Compound; Case; Functional; Remark; Cl-Si bond distance [angstrom]; Vertical distance above the highest heavy atom of the adsorbate-free surface [angstrom]
La2O3(0001) (hexagonal, hydroxylated, 10.0 OH/nm²); "Cl atom (in Cl5Si2; bonded to Si) of the adsorbed product of the step O-H* + Si2Cl6 → O-Si(SiCl3)Cl2* + HCl (SiCl3 = trichlorosilyl), adsorbed at a surface density of 0.83 × 10¹⁴ per cm²"; r2SCAN+rVV10; "one of several forms of this termination; the surface is metastable, as it has a lower form; the product may have lower forms"; 2.17; 4.0